Computed values

According to r2SCAN with HSE06 band edges, the point defect Ge_Zn in chalcopyrite zinc germanium arsenide in I-42d has a transition level above valence band (+2/+1) of 0.74 eV, a transition level below conduction band (+2/+1) of 0.29 eV, a transition level above valence band (+1/0) of 0.98 eV and a transition level below conduction band (+1/0) of 0.05 eV. At the r2SCAN+rVV10 level, the (40-1) surface of monoclinic Si2TeSe3 in Cm (outermost layer Se, subsurface Te, from the bulk band edges) shows an electron affinity of 4.0 eV. At the HSE06 level, Sc on Hf's site next to Y on Hf's site in monoclinic HfO2 in P21/c (remark: the host may rearrange around Sc_Hf–Y_Hf(+1); the host may rearrange around Sc_Hf(+1)) shows a binding energy (positive if they attract) (Sc_Hf(+1) + Y_Hf(0) → Sc_Hf–Y_Hf(+1)) of 1.26 eV. According to r2SCAN with HSE06 band edges, the point defect Ge_Mg in trigonal MgGeTeO6 in P-31c (remark: further charges may be stable) has an emission width at 300 K (hole capture at charge 0) of 0.63 eV. At the r2SCAN with HSE06 band edges level, the point defect Al_i in orthorhombic InAlN2 in Pmc21 (chemical potentials set by the host's decomposition products) (remark: further charges may be stable) shows a formation energy with Fermi level in mid gap of 4.04 eV. According to r2SCAN+U, the (110) surface of BaSrMnWO6 in F-43m (ending in 2 O over BaSrMnWO2) has an outer atoms move out from slab middle (O) of -0.15 Å. According to r2SCAN, the (130) surface of SrY2O4 in Cmcm (ending in SrO over 2 O) has an outer atoms move out from slab middle (Sr) of -0.09 Å and an outer atoms move out from slab middle (O) of 0.02 Å. According to r2SCAN+rVV10 with HSE06 band edges, the point defect Ru_Cd in CdTe (cadmium telluride) has an emission width at 300 K (electron capture at charge +1) of 0.25 eV. At the HSE06 level, the point defect Ta_i in m-zirconia (remark: further charges may be stable) shows a transition level above valence band (+5/+4) of 2.24 eV, a transition level below conduction band (+5/+4) of 3.02 eV, a transition level above valence band (+4/+3) of 3.04 eV, a transition level below conduction band (+4/+3) of 2.21 eV, a transition level above valence band (+3/+2) of 3.36 eV and a transition level below conduction band (+3/+2) of 1.89 eV. At the r2SCAN with HSE06 band edges level, P on N's site in Si2(CN2)N2 in Aea2 (site 8b at 0.03 0.09 0.06, in equilibrium with the phases into which the crystal would decompose) (remark: further charges may be stable) shows a formation energy with Fermi level at valence band top (charge +2) of 1.68 eV, a formation energy with Fermi level at valence band top (charge +1) of 2.54 eV and a formation energy with Fermi level at valence band top (charge 0) of 3.72 eV. At the r2SCAN level, the (010) surface of tungsten aluminum boride MAB phase (outermost layer Al, subsurface W) shows a tensile surface stress averaged over directions of 4.8 N/m. At the r2SCAN with HSE06 band edges level, the point defect Si_Sb in monoclinic Li3Zn2SbO6 in C2/m (remark: further charges may be stable) shows a zero phonon line (electron capture at charge 0) of 3.10 eV, a relaxation energy (electron capture at charge 0) of 1.17 eV, a mean phonon energy (electron capture at charge 0) of 68 meV, a lower bound on the Huang Rhys factor (electron capture at charge 0) of 17.3, a classical barrier to nonradiative capture (electron capture at charge 0) of 0.79 eV and an emission peak if radiative (electron capture at charge 0) of 1.93 eV. At the r2SCAN level, the (010) surface of orthorhombic Sr4Zn3Al in Pmm2 (outermost layer Sr2Zn2, subsurface Sr2ZnAl) shows a work function of 3.0 eV. According to r2SCAN+rVV10 with HSE06 band edges, the point defect Zn_Te in ZnTe (zinc telluride) (growth conditions giving the lowest defect formation energy) has a formation energy with Fermi level at valence band top (charge +2) of 1.25 eV, a formation energy with Fermi level at valence band top (charge +1) of 1.88 eV, a formation energy with Fermi level at valence band top (charge 0) of 2.96 eV, a formation energy with Fermi level at valence band top (charge -1) of 4.05 eV, a formation energy with Fermi level at valence band top (charge -2) of 5.93 eV and a formation energy with Fermi level at valence band top (charge -3) of 8.70 eV. At the r2SCAN level, the (001) surface of RbSm(CO3)2 in C2/c (ending in O over O and O) shows a surface energy of 0.4 J/m². At the r2SCAN+rVV10 with HSE06 band edges level, the point defect Vac_Ti in cubic Li3TlTiS4 in P-43m (remark: further charges may be stable) shows a unpaired electrons (charge +2) of 0.00, a unpaired electrons (charge +1) of 1, a unpaired electrons (charge 0) of 0.00, a unpaired electrons (charge -2) of 0.00 and a unpaired electrons (charge -4) of 0.00.